Compound & Case & Functional & Remark & Result \\
\hline
O vacancy in the interface region of SiO2 on Si(001), model 3 & 0.4 Å from interface 1 in a-SiO2, coordinated by 2 Si & HSE06 & one site in one model; one charge is only metastable; this method missed its lab check; includes rebonding & vertical charge transition level above the Si VBM (charge +1 → 0) 1.21 eV; reorganization energy in the final charge state, q = +1 → 0 3.75 eV; total mass-weighted displacement, +1/0 16.5 amu^½ Å \\
interstitial O near the interfaces of the Si(001)/SiO2/ZrO2 stack & in amorphous SiO2, 0.9 Å from interface 1 (SiO2 on the top Si(001) surface), bonded to 2 Si for q = +1 and 2 Si for q = -2 & HSE06 & one site in one model; a metastable level; its rebonding leaves an atom further out short of a bond; the defect moves or rebonds away from this site; not converged with the cell's size; this method missed its lab check & vertical charge transition level above the Si VBM (charge 0 → -1) 0.93 eV; reorganization energy in the final charge state, q = 0 → -1 0.18 eV; vertical charge transition level above the Si VBM (charge -1 → 0) 0.58 eV; reorganization energy in the final charge state, q = -1 → 0 0.17 eV; total mass-weighted displacement, 0/-1 1.8 amu^½ Å \\